{"compound": "Cd1 Fe1 K2 O4", "space_group": "I-4, no. 82", "method": "r²SCAN+U", "electron density of states mass [m_e]": 9.5, "effective density of conduction states at 300 K [per cm³]": 7.3e+20, "distance to the next conduction band of its spin [eV]": 0.01, "hole mass [m_e]": 5.9, "hole density of states mass [m_e]": 8.4, "effective density of valence states at 300 K [per cm³]": 6.1e+20}
{"compound": "Li1 Rb2 Sb1", "space_group": "Cmcm, no. 63", "method": "r²SCAN+rVV10", "electron density of states mass [m_e]": 0.20, "effective density of conduction states at 300 K [per cm³]": 2.2e+18, "distance to the next conduction band [eV]": 0.44, "hole mass [m_e]": 3.5, "hole density of states mass [m_e]": 9.9, "effective density of valence states at 300 K [per cm³]": 7.8e+20}
{"compound": "Cs2SrCaAs2", "space_group": "P-4m2", "method": "r²SCAN+rVV10", "electron density of states mass [m_e]": 0.29, "effective density of conduction states at 300 K [per cm³]": 4e+18, "distance to the next conduction band [eV]": 0.12, "hole mass [m_e]": 1.4, "hole density of states mass [m_e]": 3.2, "effective density of valence states at 300 K [per cm³]": 1.5e+20}
{"compound": "molybdenum(III) chloride (MoCl3)", "space_group": "P-31c, no. 163", "method": "r²SCAN+U+rVV10", "electron density of states mass [m_e]": 21, "effective density of conduction states at 300 K [per cm³]": 2.4e+21, "distance to the next conduction band of its spin [eV]": 0.00, "hole mass [m_e]": 5.7, "hole density of states mass [m_e]": 12, "effective density of valence states at 300 K [per cm³]": 1.1e+21}
{"compound": "Ac1 K2 Sc1 Te4", "space_group": "P2/m, no. 10", "method": "r²SCAN+rVV10", "electron density of states mass [m_e]": 1.3, "effective density of conduction states at 300 K [per cm³]": 3.7e+19, "distance to the next conduction band [eV]": 0.08, "hole mass [m_e]": 0.60, "hole density of states mass [m_e]": 0.80, "effective density of valence states at 300 K [per cm³]": 1.8e+19}
{"compound": "NaAgMnTe2", "space_group": "P3m1", "method": "r²SCAN+rVV10", "electron density of states mass [m_e]": 2.8, "effective density of conduction states at 300 K [per cm³]": 1.2e+20, "distance to the next conduction band of its spin [eV]": 0.02, "hole mass [m_e]": 0.62, "hole density of states mass [m_e]": 0.98, "effective density of valence states at 300 K [per cm³]": 2.4e+19}
{"compound": "tetralithium diphosphate (Li4P2O7)", "space_group": "C2/c, no. 15", "method": "r2SCAN meta-GGA", "electron density of states mass [m_e]": 0.62, "effective density of conduction states at 300 K [per cm³]": 1.2e+19, "distance to the next conduction band [eV]": 1.53, "hole mass [m_e]": 12, "hole density of states mass [m_e]": 17, "effective density of valence states at 300 K [per cm³]": 1.7e+21}
{"compound": "Cs2 F7 Rb1 Si1", "space_group": "Cmmm, no. 65", "method": "r2SCAN meta-GGA", "electron density of states mass [m_e]": 0.47, "effective density of conduction states at 300 K [per cm³]": 8.1e+18, "distance to the next conduction band [eV]": 0.90, "hole mass [m_e]": 2.5, "hole density of states mass [m_e]": 11, "effective density of valence states at 300 K [per cm³]": 8.9e+20}
{"compound": "KMoO2(AsO4)", "space_group": "Pnma", "method": "r2SCAN meta-GGA", "electron density of states mass [m_e]": 6.0, "effective density of conduction states at 300 K [per cm³]": 3.7e+20, "distance to the next conduction band [eV]": 0.00, "hole mass [m_e]": 5.2, "hole density of states mass [m_e]": 7.4, "effective density of valence states at 300 K [per cm³]": 5e+20}
{"compound": "F6 Fr2 Rh1 Tl1", "space_group": "Fm-3m, no. 225", "method": "r2SCAN meta-GGA", "electron density of states mass [m_e]": 11, "effective density of conduction states at 300 K [per cm³]": 9.2e+20, "distance to the next conduction band [eV]": 0.00, "distance to the next valence band [eV]": 0.00}
{"compound": "Br3 Cl1 H2 U2", "space_group": "P3m1, no. 156", "method": "r²SCAN+rVV10", "electron density of states mass [m_e]": 3.1, "effective density of conduction states at 300 K [per cm³]": 1.4e+20, "distance to the next conduction band of its spin [eV]": 0.00, "distance to the conduction bottom of the other spin [eV]": 0.04, "hole mass [m_e]": 12, "hole density of states mass [m_e]": 12}
{"compound": "K2ThI4Br2", "space_group": "C2/m", "method": "r²SCAN+rVV10", "electron density of states mass [m_e]": 8.6, "effective density of conduction states at 300 K [per cm³]": 6.3e+20, "distance to the next conduction band [eV]": 0.00, "hole mass [m_e]": 1.4, "hole density of states mass [m_e]": 2.5, "effective density of valence states at 300 K [per cm³]": 9.7e+19}
{"compound": "double perovskite CaMnTi2O6", "space_group": "P42mc, no. 105", "method": "r²SCAN+U", "electron density of states mass [m_e]": 1.4, "effective density of conduction states at 300 K [per cm³]": 4.1e+19, "distance to the next conduction band of its spin [eV]": 0.05, "hole mass [m_e]": 3.9, "hole density of states mass [m_e]": 4.1, "effective density of valence states at 300 K [per cm³]": 2.1e+20}
{"compound": "BaRe2O8·H2O", "space_group": "P-1, no. 2", "method": "r2SCAN meta-GGA", "electron density of states mass [m_e]": 12, "effective density of conduction states at 300 K [per cm³]": 9.8e+20, "distance to the next conduction band [eV]": 0.00, "hole mass [m_e]": 7.4, "hole density of states mass [m_e]": 6.6, "effective density of valence states at 300 K [per cm³]": 4.3e+20}
{"compound": "WMoF6", "space_group": "R-3", "method": "r²SCAN+U", "electron density of states mass [m_e]": 4.2, "effective density of conduction states at 300 K [per cm³]": 2.1e+20, "distance to the next conduction band of its spin [eV]": 0.00, "distance to the conduction bottom of the other spin [eV]": 0.15, "hole mass [m_e]": 8.4, "hole density of states mass [m_e]": 4.7}
{"compound": "Ca1 O6 Sb1 W1", "space_group": "C2/c, no. 15", "method": "r²SCAN+U", "electron density of states mass [m_e]": 3.6, "effective density of conduction states at 300 K [per cm³]": 1.7e+20, "distance to the next conduction band of its spin [eV]": 0.00, "hole mass [m_e]": 8.1, "hole density of states mass [m_e]": 6.2, "effective density of valence states at 300 K [per cm³]": 3.9e+20}